Calculations on the reaction Co(CO)2* → Co(CO)* + CO* on Co/Si-terminated CoSi(100) precovered with 8.5 SiCl per nm² (1.17 nm² cell) with r2SCAN+rVV10//rev-vdW-DF2 (remark: this method puts whole depositions too far uphill; the layer rearranges into a higher form than its reference, and a lower one may exist; the search may have missed a lower arrangement of the layer; the slab's lower magnetic state isn't used) yield a reaction energy (each species adsorbed separately) of -1.20 eV.
With optB88-vdW//rev-vdW-DF2, we obtain for splitting of chemisorbed SiI3CH3 into adsorbed SiI2CH3 and an iodine adatom on Si-terminated WSi2(112) with the tetragonal structure (remark: not checked against measurements) a reaction energy (each species adsorbed separately) of -1.56 eV.
With r2SCAN+rVV10//rev-vdW-DF2, we obtain for I atom transfer from adsorbed SiCl2I to the Si-terminated C54-TiSi2(111) surface, leaving SiCl2* (remark: not checked against measurements) a reaction energy (each species adsorbed separately) of -0.17 eV.
Calculations on the reaction SiMe3(NMe2) → SiMe3* + NMe2* (opening one of the surface's Si-O bonds; SiMe3(NMe2) = (dimethylamino)trimethylsilane) on amorphous SiO2 with 4.1 Si-CH3 per nm² (1.45 nm² cell) with rev-vdW-DF2//r2SCAN+rVV10 (remark: not checked against measurements; may include the release of crowding strain; one patch of a glass that a learned potential made; the slab may have a lower form) yield a reaction energy (from the separated reactants to the adsorbed products) of 0.89 eV.
With ωB97M-V//r2SCAN+rVV10, we obtain for the reaction [C2H3O2]* + HfCp(NMe2)3 → NMe2* + [C2H3O2]Hf(C5H5)(NMe2)2 (HfCp(NMe2)3 = (cyclopentadienyl)tris(dimethylamido)hafnium) at a full inhibitor layer of acetic acid (bound by AcOH + NH2* → C2H3O2* + NH3; 4.3 per nm²), less one molecule per cell, on amorphous Si3N4 with 4.3 NH2 and 4.3 NH per nm² (1.16 nm² cell) (remark: not checked against measurements; its edge-sharing tetrahedra may be unusually reactive; one patch of a glass that a learned potential made; the separated products may be too high; the slab has a lower form) a reaction energy (from the separated reactants to the separated products) of -0.92 eV.
Calculations on the surface reaction CH2NH2* → CHNH2* + H* on the Si-terminated IrSi(011) surface (axes b < a < c) with r2SCAN+rVV10//rev-vdW-DF2 (remark: not checked against measurements) yield a reaction energy (each species adsorbed separately) of 0.16 eV.
Calculations on the reaction SiH3Me → SiH2Me* + H* (opening one of the surface's Si-Si bonds; SiH3Me = methylsilane) on Si(100)-(2×1) with Cl-Si-Si-Cl surface dimers (one Cl per dimer atom) (1.18 nm² cell) with HSE06-D3(BJ)//r2SCAN+rVV10 (remark: not checked against measurements) yield a reaction energy (from the separated reactants to the adsorbed products) of 0.67 eV.
Calculations on the reaction Ni(Cp)* → Ni* + (Cp)* on Al/Ni-terminated NiAl(110) precovered with 2.4 Ni(Cp) per nm² (1.64 nm² cell) with optB88-vdW//rev-vdW-DF2 (remark: this method puts whole depositions too far uphill) yield a reaction energy (each species adsorbed separately) of 0.87 eV.
Calculations on cleavage of boron from surface-bound BBB, with B2 and B both staying adsorbed, on NbSi2(10-12) terminated by silicon with RPBE//rev-vdW-DF2 (remark: not checked against measurements; the surface itself rearranges) yield a reaction energy (each species adsorbed separately) of -0.05 eV.
Calculations on cleavage of oxygen from surface-bound HCHO, with CH2 and O both staying adsorbed, on Al3Ta(110) terminated by aluminum with rev-vdW-DF2 (remark: not checked against measurements) yield a reaction energy (each species adsorbed separately) of -1.42 eV.
With optB88-vdW//r2SCAN+rVV10, we obtain for the reaction Mo(CO)6 → Mo(CO)5* + CO* at a full inhibitor layer of trimethylamine (bound by NMe3 → C3H8N* + ½ H2; 3.4 per nm²) on bare W(110) (1.48 nm² cell) (remark: not checked against measurements; other bonds change too; the inhibitors move aside, over an unknown barrier) a reaction energy (from the separated reactants to the adsorbed products) of -3.49 eV.
Calculations on the reaction acac* → CH3C(CH)O* + CH3CO* on Mo(110) (acac: acetylacetonate) with r2SCAN+rVV10//rev-vdW-DF2 (remark: not checked against measurements) yield a reaction energy (each species adsorbed separately) of -0.48 eV.